Computed values

Compound, Space group, Case, Functional, Remark, Result
GaN, -, "Ge–vacancy complex (GeGa–VN), spin state with total moment 0 μB for defect charge +2 and 1 μB for defect charge +1, metastable form of the defect at charge +1", HISS, "the pair isn't bound at some charges; from an extrapolated curve; such barriers missed their lab check, and real ones can be far lower", "classical electron trapping barrier from configuration-coordinate potential energy curves, defect charge +2 before capture 0.06 eV"
m-O₂Zr, -, "Ir atom occupying a Zr lattice site (IrZr), total spin moment of 0 μB in the -1 charge state and 1 μB in the -2 charge state", DD-r2SCAN, "a lower electronic state was found; one charge is never the lowest (negative U); one vibration describes it poorly; the carrier changes its orbital on the way; the host also self-traps holes; from an extrapolated curve; such barriers missed their lab check, and real ones can be far lower", "hole capture barrier E_b (classical, CCD, initial charge state q = -2) 0.77 eV; Marcus-theory energy barrier to hole capture, initial charge -2 0.51 eV"
InP, -, "In self-interstitial (Inᵢ), total spin moment of 1 μB in the +2 charge state and 0 μB in the +1 charge state", hybrid DFT (HSE06), "such barriers missed their lab check, and real ones can be far lower", "classical electron trapping barrier from configuration-coordinate potential energy curves, defect charge +2 before capture 0.22 eV; nonradiative electron capture barrier in the Marcus approximation, charge state +2 before capture 0.13 eV; hole capture barrier E_b (classical, CCD, initial charge state q = +1) 0.46 eV; Marcus-theory energy barrier to hole capture, initial charge +1 0.54 eV"
InGaZnO4, P2/m, "Al on Zn's site next to interstitial O, with its cations ordered, net spin 0 μB at charge +1 and 1 μB at charge 0, in a metastable form at charge +1", hybrid DFT (HSE06), "a lower electronic state was found; one charge is never the lowest (negative U); one vibration describes it poorly; from an extrapolated curve; such barriers missed their lab check, and real ones can be far lower", "classical electron trapping barrier from configuration-coordinate potential energy curves, defect charge +1 before capture 0.55 eV; nonradiative electron capture barrier in the Marcus approximation, charge state +1 before capture 0.39 eV; Marcus-theory energy barrier to hole capture, initial charge 0 0.12 eV"
Si, -, "Se–Zn complex (SeSi–ZnSi), total spin moment of 1 μB in the +1 charge state and 0 μB in the 0 charge state", hybrid DFT (HSE06), "from an extrapolated curve; such barriers missed their lab check, and real ones can be far lower", "classical electron trapping barrier from configuration-coordinate potential energy curves, defect charge +1 before capture 1.40 eV; nonradiative electron capture barrier in the Marcus approximation, charge state +1 before capture 1.92 eV; hole capture barrier E_b (classical, CCD, initial charge state q = 0) 0.02 eV; Marcus-theory energy barrier to hole capture, initial charge 0 0.02 eV"
alpha-Al₂O₃, -, "W atom occupying an Al lattice site (WAl), total spin moment of 0 μB in the -3 charge state and 1 μB in the -4 charge state", hybrid DFT (HSE06), "one charge is never the lowest (negative U); an unsure charge correction; one vibration describes it poorly; a lower state was found; from an extrapolated curve; such barriers missed their lab check, and real ones can be far lower", "classical electron trapping barrier from configuration-coordinate potential energy curves, defect charge -3 before capture 1.37 eV; nonradiative electron capture barrier in the Marcus approximation, charge state -3 before capture 0.29 eV"
anatase TiO2, I41/amd, "Ni on Ti's site, net spin 1 μB at charge -1 and 2 μB at charge -2", hybrid DFT (HSE06), "a lower electronic state was found; the host also self-traps holes; from an extrapolated curve; such barriers missed their lab check, and real ones can be far lower", "hole capture barrier E_b (classical, CCD, initial charge state q = -2) 0.02 eV"
MgO, Fm-3m, "Hg on Mg's site, net spin 0 μB at charge 0 and 1 μB at charge -1", hybrid DFT (HSE06), "such barriers missed their lab check, and real ones can be far lower", "classical electron trapping barrier from configuration-coordinate potential energy curves, defect charge 0 before capture 0.02 eV; nonradiative electron capture barrier in the Marcus approximation, charge state 0 before capture 0.02 eV"
α-quartz O₂Si, P3₂21, "C–vacancy complex (CO–VO), total spin moment of 1 μB in the -1 charge state and 0 μB in the -2 charge state", HISS, "such barriers missed their lab check, and real ones can be far lower", "classical electron trapping barrier from configuration-coordinate potential energy curves, defect charge -1 before capture 0.01 eV; nonradiative electron capture barrier in the Marcus approximation, charge state -1 before capture 0.01 eV"
hexagonal La₂O₃, -, "Sb atom occupying a La lattice site (SbLa), spin state with total moment 0 μB for defect charge +2 and 1 μB for defect charge +1, metastable form of the defect at charge +2", DFT (r2SCAN), "one charge is never the lowest (negative U); from an extrapolated curve; such barriers missed their lab check, and real ones can be far lower", "classical electron trapping barrier from configuration-coordinate potential energy curves, defect charge +2 before capture 0.42 eV"
4H-CSi, -, "S–C complex (S_C–Cᵢ), C_h site, net magnetic moment 1 μB at q = +1 and 0 μB at q = 0, not the lowest-energy form but a metastable one at q = +1", HISS, "it has rearranged away from the named sites; one vibration describes it poorly; such barriers missed their lab check, and real ones can be far lower", "hole capture barrier E_b (classical, CCD, initial charge state q = 0) 0.30 eV; Marcus-theory energy barrier to hole capture, initial charge 0 0.04 eV"
β-Ga₂O₃, -, "P atom occupying an O lattice site (PO), O site with Ga coordination number 4 and average bond distance 2.01 Å, supercell moment 1 μB for charge +4, 0 μB for charge +3", hybrid DFT (HSE06), "it has rearranged away from the named sites; one charge is never the lowest (negative U); the same atoms are lower as another defect; an unsure charge correction; one vibration describes it poorly; the host also self-traps holes; such barriers missed their lab check, and real ones can be far lower", "hole capture barrier E_b (classical, CCD, initial charge state q = +3) 0.03 eV; Marcus-theory energy barrier to hole capture, initial charge +3 0.00 eV"
HfZrO4, Pc, "Sc on Hf's site, net spin 1 μB at charge 0 and 0 μB at charge -1", hybrid DFT (HSE06), "the same atoms are lower as another defect; the host also self-traps holes; from an extrapolated curve; such barriers missed their lab check, and real ones can be far lower", "hole capture barrier E_b (classical, CCD, initial charge state q = -1) 0.03 eV; Marcus-theory energy barrier to hole capture, initial charge -1 0.04 eV"
bixbyite In₂O₃, Ia3̄, "Se atom occupying an O lattice site (SeO), total spin moment of 1 μB in the +5 charge state and 0 μB in the +4 charge state", HISS, "it has rearranged away from the named sites; one charge is never the lowest (negative U); an unsure charge correction; such barriers missed their lab check, and real ones can be far lower", "classical electron trapping barrier from configuration-coordinate potential energy curves, defect charge +5 before capture 1.10 eV; nonradiative electron capture barrier in the Marcus approximation, charge state +5 before capture 0.83 eV"
monoclinic HfO2, P21/c, "N on O's site next to N on O's site, on the O site with 3 Hf neighbours at a mean 2.08 Å and the O site with 3 Hf neighbours at a mean 2.08 Å, net spin 1 μB at charge +3 and 2 μB at charge +2, in a metastable form at charge +3", hybrid DFT (HSE06), "it has rearranged away from the named sites; the spin is unsure; such barriers missed their lab check, and real ones can be far lower", "classical electron trapping barrier from configuration-coordinate potential energy curves, defect charge +3 before capture 1.30 eV; nonradiative electron capture barrier in the Marcus approximation, charge state +3 before capture 1.14 eV"
β-N₄Si₃, -, "C–C complex (CSi–CSi), spin state with total moment 0 μB for defect charge 0 and 1 μB for defect charge -1, metastable form of the defect at charge -1", DD-r2SCAN, "one charge is never the lowest (negative U); the pair isn't bound at some charges; such barriers missed their lab check, and real ones can be far lower", "hole capture barrier E_b (classical, CCD, initial charge state q = -1) 1.67 eV; Marcus-theory energy barrier to hole capture, initial charge -1 2.44 eV"
zinc-blende SiGe, F-43m, "P on Ge's site next to a vacancy of Si, an ordered alloy, net spin 0 μB at charge +1 and 1 μB at charge 0", HISS, "the carrier changes its orbital on the way; from an extrapolated curve; such barriers missed their lab check, and real ones can be far lower", "hole capture barrier E_b (classical, CCD, initial charge state q = 0) 0.01 eV"
zinc-blende GaSb, F-43m, "Ni on Ga's site, net spin 2 μB at charge -1 and 1 μB at charge -2", hybrid DFT (HSE06), "such barriers missed their lab check, and real ones can be far lower", "classical electron trapping barrier from configuration-coordinate potential energy curves, defect charge -1 before capture 0.01 eV; nonradiative electron capture barrier in the Marcus approximation, charge state -1 before capture 0.01 eV; Marcus-theory energy barrier to hole capture, initial charge -2 0.53 eV"
cubic O₃Y₂, Ia3̄, "Bi atom occupying an Y lattice site (BiY), yttrium site having 6 oxygen neighbours, mean distance 2.28 Å, excess of spin-up over spin-down worth 1 μB at charge -1 and 0 μB at charge -2, charge -2 relaxed to a metastable form", DFT (r2SCAN), "one charge is never the lowest (negative U); such barriers missed their lab check, and real ones can be far lower", "classical electron trapping barrier from configuration-coordinate potential energy curves, defect charge -1 before capture 0.05 eV; nonradiative electron capture barrier in the Marcus approximation, charge state -1 before capture 0.05 eV"
α-quartz GeO₂, -, "H interstitial (Hᵢ), total spin moment of 1 μB in the 0 charge state and 0 μB in the -1 charge state", DFT (r2SCAN), "one charge is never the lowest (negative U); one vibration describes it poorly; such barriers missed their lab check, and real ones can be far lower", "classical electron trapping barrier from configuration-coordinate potential energy curves, defect charge 0 before capture 0.29 eV"
AsGa, -, "Pt interstitial (Ptᵢ), total spin moment of 1 μB in the +1 charge state and 0 μB in the 0 charge state", HISS, "such barriers missed their lab check, and real ones can be far lower", "classical electron trapping barrier from configuration-coordinate potential energy curves, defect charge +1 before capture 2.38 eV; nonradiative electron capture barrier in the Marcus approximation, charge state +1 before capture 0.88 eV; Marcus-theory energy barrier to hole capture, initial charge 0 0.00 eV"
cubic diamond (C), -, "Pt on a lattice site (PtC), spin state with total moment 0 μB for defect charge 0 and 1 μB for defect charge -1, metastable form of the defect at charge -1", DFT (r2SCAN), "the spin is unsure; from an extrapolated curve; such barriers missed their lab check, and real ones can be far lower", "classical electron trapping barrier from configuration-coordinate potential energy curves, defect charge 0 before capture 1.35 eV"
Ge, -, "As–vacancy complex (AsGe–VGe), total spin moment of 1 μB in the -2 charge state and 0 μB in the -3 charge state", hybrid DFT (HSE06), "less sure for a partly filled level; from an extrapolated curve; such barriers missed their lab check, and real ones can be far lower", "hole capture barrier E_b (classical, CCD, initial charge state q = -3) 1.90 eV"
SeZn, -, "vacancy on the Zn sublattice (VZn), spin state with total moment 0 μB for defect charge 0 and 1 μB for defect charge -1, metastable form of the defect at charge -1", hybrid DFT (HSE06), "one vibration describes it poorly; such barriers missed their lab check, and real ones can be far lower", "classical electron trapping barrier from configuration-coordinate potential energy curves, defect charge 0 before capture 0.00 eV"